Computed values

| crystal | space group | functional | result |
|---|---|---|---|
| Cr2S3O12 | R-3, no. 148 | r2SCAN+U | average atomic basin volume of chromium from Bader analysis 7.7 Å^3; average atomic basin volume of sulfur from Bader analysis 3.4 Å^3; average atomic basin volume of oxygen from Bader analysis 14.8 Å^3 |
| IrZn4 intermetallic | Im-3m, no. 229 | r²SCAN | average atomic basin volume of iridium from Bader analysis 23.5 Å^3; average atomic basin volume of zinc from Bader analysis 17.4 Å^3 |